DFT results

PBEsol+D3(BJ) predicts that Mg3In2O6 in R3m has a heat of formation of -2.23 eV atom⁻¹. PET-OMAD-S (machine-learned potential) gives InAlSe3 in R3c a heat of formation of -0.61 eV atom⁻¹. vdW-DF3-opt2 predicts that LaC8 in P6/mmm has a heat of formation of -0.10 eV atom⁻¹. HSE06 predicts that Ti2NbNi in P4/mmm has a heat of formation of -0.12 eV atom⁻¹. r²SCAN+SOC predicts that HfRh9V2 in P-3m1 has a heat of formation of -0.53 eV atom⁻¹. SOGGA gives AsBO3Sr3 in P63/mmc (remark: doubtful: it includes the strain energy of another functional's geometry) a heat of formation of -2.35 eV atom⁻¹. LDA+SOC predicts that K2CuIrH6 in P-3m1 has a heat of formation of -0.40 eV atom⁻¹. LDA gives C2CuK in P4/mmm a heat of formation of 0.43 eV atom⁻¹. GAM predicts that CaMgSe2 in R3m has a heat of formation of -1.09 eV atom⁻¹. HSE06 gives CdPb4Te5 in I4/mmm a heat of formation of -0.44 eV atom⁻¹. PBEsol predicts that Al2BiSb in I-42d has a heat of formation of -0.01 eV atom⁻¹. r2SCAN gives MgHfO3 in C2/m a heat of formation of -3.24 eV atom⁻¹. PBEsol gives CSnY2 in R-3m a heat of formation of -0.61 eV atom⁻¹. HSE06 gives CdCu2S2SiTe2 in Fmm2 a heat of formation of -0.43 eV atom⁻¹. SOGGA gives La2HfZn3In6 in C2/m a heat of formation of -0.30 eV atom⁻¹. In experiments on O2Sn (tetragonal, P42/mnm), the formation enthalpy is -580.7 kJ/mol (298 K). MACE-MPA-0+D3(BJ) (machine-learned potential) predicts that O2Sn in P6322 has a heat of formation of -1.45 eV atom⁻¹. HSE06 gives BeZn3Te4 in P-43m a heat of formation of -0.57 eV atom⁻¹. AM05 gives LuO4V in P2/c (remark: doubtful: it includes the strain energy of another functional's geometry) a heat of formation of -3.07 eV atom⁻¹. N12 predicts that Ni2O8V2Zn in Cmce has a heat of formation of -1.64 eV atom⁻¹. PBEsol predicts that Ca4MgSTe4 in Immm has a heat of formation of -1.56 eV atom⁻¹. LAK predicts that C4Hf3V in Pm-3m has a heat of formation of -0.81 eV atom⁻¹. MACE-MPA-0 (machine-learned potential) gives AlAsSZn in R3m a heat of formation of -0.67 eV atom⁻¹. r2SCAN gives CdMgS3Zn in Cc a heat of formation of -1.15 eV atom⁻¹. LAK gives Cu3Mg2Ni in R-3m a heat of formation of -0.09 eV atom⁻¹.